First-principles data

SiH3OC(CH3)(CHC(CH3)(O)) adsorbed on Sc/Si-terminated ScSi(010) (axes c < a < b); rev-vdW-DF2 (remark: the program warned about an electronic state; a lower, chelated state may have been missed); shortest bond from adsorbate C to surface Sc: 2.42 Å; shortest bond from adsorbate O to surface Sc: 2.01 Å; shortest bond from adsorbate H to surface Sc: 1.98 Å; shortest bond from adsorbate Si to surface Si: 2.74 Å; shortest bond from adsorbate Si to surface Sc: 2.78 Å; longest C-C bond length within the adsorbate: 1.52 Å